W3V2O14 (R-3m), (0001)-oriented surface / r2SCAN+rVV10 / ionisation energy I at the semilocal level: 9.05 eV / semi-local DFT electron affinity (EA): 7.47 eV